Calculated properties

Ge₂SiAs₃ in C2/m was studied in r2SCAN+rVV10, where its formation energy equals -0.07 eV/atom.

Within r²SCAN, La₂CuAu₂ in C2/m is found to have a formation energy of -0.69 eV/atom.

Within rev-vdW-DF2, Bi₃AsTe₃S₃ in Cm is found to have a formation energy of -0.22 eV/atom.

Within r2SCAN+rVV10, LaNdSe3 in Pnma is found to have a formation energy of -2.30 eV/atom.

Cu2InAlSe4 in I-4 was studied in r²SCAN, where its formation energy equals -0.65 eV/atom.

Within GGA-PBEsol, Cu₃Au₇ in P4/mmm is found to have a formation energy of -0.04 eV/atom.

La₂GaGe₂ in C2/m was studied in r2SCAN+rVV10, where its formation energy equals -0.89 eV/atom.

Mg2HgZn2Se5 in I-4m2 was studied in HSE, where its formation energy equals -0.97 eV/atom.